Q: What does TASK give for V_O+F near the a-Al$_2$O$_3$/SnO(001) interface (distance from interface 1 into the SnO: 2.7 Å) (remark: one site in one model; shallow levels aren't counted)?
A: The charge state with the lowest formation energy at every Fermi level in the SnO gap is 1 e.

Q: What does ωB97X-D3(BJ) give for the reactant complex of the gas-phase ligand exchange SiHCl(CH3)2 + Al(CH3)3 → SiH(CH3)3 + Al(CH3)2Cl (singlet)?
A: The r(Si–Cl) of the scissile bond is 2.11 Å, the Mayer bond order of the reaction's scissile Si–Cl bond is 0.95, the r(Al–C) of the scissile bond is 1.97 Å, the Mayer bond order of the reaction's scissile Al–C bond is 1.04, the r(Si–C) for the bond made in the reaction is 3.90 Å and the MBO of the Si–C bond that forms in the reaction is 0.00.

Q: What does PBEsol ΔSCF on r2SCAN+rVV10 geometries give for an F atom (bonded to W, and to Al of the surface; one of 2 alike) of intact adsorbed WF6 on bare amorphous Al2O3 (coverage 0.90 per nm²) (remark: not checked against measurements; one small patch, and a learned potential made the glass; partly dissociated, with a bond stretched by over 18%; at best metastable, as a reacted form is lower)?
A: The F 1s binding energy shift relative to F bonded to W in gas-phase WF$_6$ is -1.11 eV.

Task: estimate the PBEsol on r2SCAN geometries result for Li migration by the interstitial mechanism in IrSi (space group Pnma) (axes b < a < c) (remark: not checked against measurements).
Answer: diffusion barrier along [010] 1.42 eV, migration barrier within the (100) plane 1.71 eV, barrier to long-range 3D migration 2.28 eV and solution energy at the highest saddle point, relative to bulk Li 1.94 eV

Q: What does rev-vdW-DF2 give for the surface step CH$_3$CH$_2$OH* + O* → CH$_3$CH$_2$O* + OH* on an Ru(0001) slab carrying 9.8 preadsorbed O atoms per nm² (supercell area of 1.02 nm²) (remark: not checked against measurements)?
A: The reaction energy at infinite separation of the adsorbed species is 0.19 eV.

Task: estimate the r²SCAN result for an H atom (neighbours Ga at 1.63 Å (which has 4 O), Ga at 1.78 Å (4 O); nearest O at 2.32 and 2.35 Å) at interstitial H (charge -1; as H on metal; nearest metals Ga at 1.6 Å, Ga at 1.8 Å, Ga at 2.9 Å, Ga at 3.1 Å and In at 3.2 Å) in amorphous indium-gallium oxide (1:2 In:Ga) (remark: such values missed their lab check, which had only other elements; a learned potential made the glass; usually not the lowest form at this charge; includes a lasting rearrangement of the glass).
Answer: ²H QCC (C_Q) 0.091 MHz and EFG asymmetry parameter η 0.08

Task: estimate the harmonic transition-state theory on RPBE//rev-vdW-DF2 result for the CHNC* fragmentation step giving CH* + CN* on an Pt(111) slab.
Answer: log10 of the forward rate coefficient in s⁻¹ at 200 °C 2.1, log10 of the forward rate coefficient in s⁻¹ at 300 °C 4.0, log10 of the forward rate coefficient in s⁻¹ at 400 °C 5.4 and log₁₀(k_−1/s⁻¹), reverse step, per site with θ = 1 for each reacting adsorbate, T = 300 °C 0.1

Q: What does optB88-vdW on rev-vdW-DF2 geometries give for an ordered monolayer of the alkyne C10H18 (Ge-H* + R-C≡CH → Ge-CH=CHR*, R = octyl) on H-terminated Ge(111) (one H per surface Ge atom) (packing density 3.61 molecules/nm², 1 per supercell) (remark: this kind of calculation missed its lab check; such changes were mostly too negative)?
A: The WF shift vs. uncoated substrate (flat-band vacuum-level step) is -0.88 eV.

Q: What does GGA-PBEsol give for a (001) superlattice composed of the perovskites SrTiO$_3$ and CaTiO$_3$ (3 and 1 cation planes in turn, stress-free, space group Pmc21, pseudocubic axes a ≤ b, single domain at 0 K and fixed strain) (remark: the same calculation in r2SCAN+rVV10 missed its lab check; the cell is polar, so this may be a frozen ferroelectric's response; omits the quantum motion that keeps real SrTiO3 non-polar)?
A: The relative permittivity perpendicular to the layers, evaluated between ±1 MV/cm is 210, the P(1 MV/cm) − P(0) normal to the layers is 18.54 μC/cm2 and the dielectric energy density under a field of 1 MV/cm applied normal to the layers is 6.10 J/cm³.

Q: What does r²SCAN give for an In vacancy with added H near the interface of amorphous HfO2 on amorphous In2O3 (0.8 Å into the amorphous In2O3 from interface 1) (remark: one site in one model; a metastable level in HSE06; the glass itself may hold the carrier; the same calculation in HSE06 missed its lab check)?
A: The defect level (+1/0) above E$_V$ of a-In$_2$O$_3$ is 0.43 eV, the defect level (0/-1) above E$_V$ of a-In$_2$O$_3$ is 0.40 eV and the defect level (-1/-2) above E$_V$ of a-In$_2$O$_3$ is 0.56 eV.

Q: What does RPBE//rev-vdW-DF2 give for (CH$_3$)$_3$CNH$_2$* dissociation to (CH$_3$)$_3$CNH* + H* on I/Mo(110) with 5.3 I atoms/nm² (supercell area of 1.12 nm²) (remark: the layer rearranges into a higher form than its reference, and a lower one may exist; any barrier to entering the layer is left out)?
A: The E$_{TS}$ relative to the gas-phase reactant is 1.81 eV.

Task: estimate the r2SCAN+rVV10 result for a surface Co atom (bonded to 9 Co, and to Ta of the adsorbate; 0.2 Å below the adsorbate-free surface's top heavy atom) beside the adsorbed product of the step TaCl5 → TaCl4* + Cl* on bare Co(0001) (coverage 1.19 per nm²) (remark: the product may have lower forms).
Answer: shortest Co–Co bond 2.28 Å, maximum bond distance r$_{max}$(Co–Co) 2.50 Å and Co(surface)-Ta(adsorbate) bond distance 2.21 Å

Q: What does r2SCAN molecular dynamics give for one impact of a neutral 25 eV Kr atom on pristine monoclinic HfO$_2$($\bar{1}$11) (perpendicular impact on a slab at 0 K, lateral offsets of 0.80 Å from O lying 1.2 Å below the uppermost host atom and 1.59 Å from Hf lying 1.2 Å below it, depth negative above that atom) (remark: one trajectory, not a mean)?
A: The PE gain (t = 48.9 fs) is 12.69 eV, the PE gain (t = 69.3 fs) is 14.43 eV, the PE gain (t = 138.4 fs) is 15.51 eV, the PE gain (t = 186.4 fs) is 12.19 eV, the PE gain (t = 234.4 fs) is 10.00 eV and the PE gain (t = 280.3 fs) is 8.42 eV.

Task: estimate the ωB97X-D3(BJ) result for the first-order saddle point of the gas-phase silylation reaction Ti(N(CH$_3$)$_2$)4 + SiH$_2$Cl$_2$ -> Ti(N(CH$_3$)$_2$)3(SiHCl$_2$) + HN(CH$_3$)$_2$ (step 2 of the 2-step path with 2S+1 = 1).
Answer: imag. freq. (abs. value) 52 1/cm and sum of Hirshfeld atomic charges Σq over the fragment from reactant 1 0.50 e

Q: What does PBEsol on r2SCAN geometries give for a $\mathrm{Zr_{Si}}$ center in TiSi$_2$ (space group Cmcm) (most favorable crystallographically distinct site) (remark: not checked against measurements)?
A: The solution energy of Zr relative to bulk Zr and bulk Si is 1.16 eV.

Q: What does ωB97M-V/SMD//B3LYP-D4 with no outer waters give for the solution-phase equilibrium HO$_2$⁻ + [Ba(H$_2$O)$_9$]²⁺ ⇌ [Ba(HO$_2$)(H$_2$O)$_8$]⁺ + H$_2$O (solvent: water) (ligand, in any protonation state: peroxide) (remark: this method missed its lab check; the method's mean absolute error on like measurements is 9.3 log units)?
A: The log10 of the association constant at 25 °C is 4.5 and the standard free energy of reaction (ΔG°_r, 25 °C) is -25.9 kJ mol⁻¹.

Task: estimate the rev-vdW-DF2 result for migration of the C atom from a deeper site toward the Si-terminated (111) surface of NiSi$_2$ (2.0 C atoms/nm², from the lowest-energy site at a depth of 2.58–5.16 Å to the lowest-energy site within 2.58 Å below the surface) (remark: not checked against measurements; a whole plane shifted sideways, so it may depend on the slab's size; not the effective barrier, as the route passes a lower minimum that would trap the atom).
Answer: energy of the saddle point relative to the starting site, without zero-point energy 0.45 eV

Task: estimate the r²SCAN result for an In atom (with a share of the trapped electrons; neighbours O at 2.09, 2.12, 2.19 and 2.22 Å; nearest metal In at 2.87 Å; 4.29 Å from the defect) at interstitial H (charge -1; as a hydroxyl; nearest metals Zn at 2.5 Å, In at 2.8 Å, In at 3.0 Å, In at 3.1 Å and Zn at 3.2 Å) in a-In–Ga–Zn–O with cation ratio In:Ga:Zn = 2:1:2 (remark: not checked against measurements; a learned potential made the glass; metals trap two of the electrons, and in HSE06 such forms are almost never as stable as charge +1; without the cell's charged background, about 0.2 eV higher per unit of positive charge; with the core hole its sign may differ).
Answer: initial-state ΔBE(In 1s) vs. the In mean in the defect-free film 0.02 eV and change in the atom's initial-state In 1s binding energy on introducing the defect 0.00 eV

Task: estimate the PBEsol on r2SCAN geometries result for palladium diffusion by exchange with a vacancy in MoSi$_2$ (space group I4/mmm) (replacing silicon, with a silicon-site vacancy as its partner) (remark: the same calculation in r2SCAN missed its lab check; may not be converged with the cell's size; an upper bound).
Answer: diffusion activation energy at constant vacancy concentration 0.83 eV

Task: estimate the r2SCAN+rVV10 result for the reaction Si-O + H2S → Si-SH + H-O of one molecule with one Si-O bond in glassy Si$_2$N$_2$O (one bond selected for low TS and product energies, r = 1.63 Å, CN(attacked Si) = 3 O + 1 N, CN(leaving O) = 2 Si, angle at the leaving atom 120°) (remark: this method missed its lab check on reaction energies; a learned potential made the glass; the attacked bond doesn't fully break).
Answer: reaction free energy (25 °C, 1 bar of each gas) 0.62 eV, reaction free energy (400 °C, 1 bar of each gas) 1.27 eV and reaction free energy (900 °C, 1 bar of each gas) 2.11 eV

Q: What does r2SCAN+rVV10//rev-vdW-DF2 give for the reaction Cu(hfac)(vtms)* → Cu(CF3C(O)CC(CF3)O)(vtms)* + H* on Al/Cu-terminated η2-CuAl(001) (axes b < c < a) (hfac: hexafluoroacetylacetonate, vtms: vinyltrimethylsilane, SiC5H12) (remark: the same calculation in rev-vdW-DF2 missed its lab check; the barrier may be too low, as DFT didn't follow the whole path; a much lower path may exist; it probably has a faster way to split)?
A: The activation energy from the adsorbed reactant is 2.04 eV and the E$_{TS}$ relative to the gas-phase reactant is -1.94 eV.

Task: estimate the r2SCAN on r2SCAN+rVV10 geometries result for intact adsorbed Ti(NMe2)4 on ZrO$_2$($\bar{1}$11) (monoclinic, hydroxylated, bridging OH at 4.5 nm⁻²) (surface concentration Γ = 0.75 nm⁻²) (remark: a bond of the surface opens).
Answer: change in the vacuum energy level from the adsorbate-free to the adsorbate-covered surface -0.44 eV

Task: estimate the r2SCAN on PBEsol geometries result for non-crystalline Ni$_{30}$Al$_{45}$N$_{25}$ (quenched from the melt) (remark: its elements have begun to separate, so it may depend on the cell's size; not fully relaxed; a learned potential made the glass).
Answer: approximate fractional Ni character of the projected DOS at ε$_F$ 86 %, approximate fractional Al character of the projected DOS at ε$_F$ 7 % and approximate fractional N character of the projected DOS at ε$_F$ 7 %

Q: What does r²SCAN give for an O atom (bonded to 2 In, 1 Ga and 1 Zn; 3.77 Å from the defect) at an O vacancy holding one H (charge -1; as H on metal; the missing O was bonded to 2 Ga; nearest metals Ga at 1.9 Å, Ga at 2.3 Å, Zn at 2.6 Å, Ga at 2.9 Å and Zn at 3.0 Å) in a-In–Ga–Zn–O with cation ratio In:Ga:Zn = 1:4:1 (remark: such values missed their lab check; a learned potential made the glass; metals trap two of the electrons, and in HSE06 such forms are almost never as stable as charge +1)?
A: The ¹⁷O quadrupole coupling constant (C_Q) is -2.73 MHz and the EFG asymmetry parameter η is 0.50.

Task: estimate the r2SCAN on HSE06 geometries result for carbon-site chlorine paired with silicon-site vanadium in 4H-SiC (4H polytype, charge 0, spin 1, on the quasi-cubic site of C and the quasi-cubic site of Si, about Cs symmetry, nucleus: V with 4 C at 1.98 to 2.46 Å and 1 Cl at 2.35 Å, part of the defect and with the most spin).
Answer: atomic spin population (Voronoi partitioning) 1.747 electrons

Task: estimate the PBE0-D3(BJ)/SMD//B3LYP-D4 result for the aqueous cleavage of the Ge-O bond of Ge(OH)3-OGe(OH)3 (a cluster model of GeO2) by H3PO4 (no further explicit waters, etchant at 1 mol/L, associative path) (remark: this method missed its lab check).
Answer: activation free energy at 25 °C (largest rise from the reactants or any earlier minimum) 41.6 kJ mol⁻¹ and log10 k (Eyring, per bond, k in s⁻¹, 25 °C, 1 M etchant) 5.5

Q: What does LAK on r2SCAN geometries give for a Ga atom (bonded to 5 O at 1.84 to 2.08 Å) in amorphous gallium-zinc oxide (5:1 Ga:Zn) (quenched, defect-free, sample ID 7) (remark: such values missed their lab check; a learned potential made the glass)?
A: The C_Q(⁷¹Ga) is 22.7 MHz.

Q: What does HSE give for the $\mathrm{Bi_{Si}}$-$\mathrm{V_{Si}}$ associate in diamond cubic Si (space group Fd$\bar{3}$m) (charge +1, spin 1, about Cs symmetry, nucleus: Si with 4 Si at 2.36 Å, 5.92 Å from the atom with the most spin, mean of 2 alike) (remark: the ground state is unsure)?
A: The atomic spin population (Voronoi partitioning) is 0.016 electrons, the local s-channel spin population (PAW-sphere projection) is 0.001 electrons and the p-projected spin magnetization within the atom's PAW sphere is 0.007 electrons.

Q: What does LC-ωPBE-D3(BJ)/SMD//B3LYP-D4 give for the aqueous reaction Br2 + Cd(OH)(SeH)(H2O)2 → CdBr(OH)(H2O)2 + SeHBr (undissociated molecules at 1 mol/L in pure water, no explicit solvent) (remark: checked against only a few measurements)?
A: The ΔG$_{rxn}$ at 25 °C is -113.0 kJ mol⁻¹.

Task: estimate the r2SCAN + Landauer transport result for the Al-decorated Σ9 (114)[1$\bar{1}$0] symmetric tilt grain boundary in fcc Rh (substituted for Rh, areal solute concentration 3.26 atoms/nm²) (remark: this method missed its lab check on pure metals' clean boundaries; may not be converged).
Answer: change in specific resistance relative to the clean grain boundary 0.045 fΩ m², resistance-area product 0.455 fΩ m², ⟨R⟩, average electron reflection probability 51.9 % and Landauer conductance per unit cross-sectional area 1.140 ×10¹⁵ S/m²

Q: What does PBEsol ΔSCF on r2SCAN+rVV10 geometries give for a Ti atom (in C6H18N3Ti; bonded to 3 N, and to O of the surface) of the adsorbed product of the step O-H* + Ti(NMe2)4 → O-Ti(NMe2)3* + HNMe2 on AlN(10-10), with one OH on each top Al and one H on each top N (coverage 1.08 per nm²) (remark: not checked against measurements; the surface is metastable, as it has a lower form; the product may have lower forms; less sure for a transition metal in a compound)?
A: The core-level Ti 2p3/2 binding-energy shift (relative to Ti bonded to 4 N in gaseous Ti(NMe2)4) is 0.43 eV.

Task: estimate the ωB97M-V//r2SCAN+rVV10 result for the reaction CH3* + H* → CH4(g) (recombinative desorption) at two top atoms that face each other across a trough (Ga-CH3 and N-H) on GaN (10$\bar{1}$0) surface, otherwise clean (1.32 nm² supercell) (remark: r2SCAN+rVV10 missed its lab check on barriers).
Answer: energy barrier 1.74 eV and energy barrier of the reverse surface reaction, from adsorbed products 0.84 eV